{"compound": "CaSb2F12", "space_group": "C2", "system": "nanosheet, thickness of 2 layers", "method": "DFT (LDA)", "theoretical minimum direct band gap [eV]": 4.633}
{"compound": "K2TlBr3", "space_group": "Immm", "system": "(001) surface, 20.9 Å film", "method": "hybrid DFT (HSE06)", "theoretical minimum direct band gap [eV]": 4.481}
{"compound": "InGaAsSb", "space_group": "P3m1", "system": "(11-20) surface plane, 8.6 Å thick film", "method": "optB88-vdW", "theoretical minimum direct band gap [eV]": 1.079}
{"compound": "In3NAsSb", "space_group": "Cm", "system": "(010) surface, 6.1 Å film", "method": "r²SCAN+SOC", "theoretical minimum direct band gap [eV]": 0.895}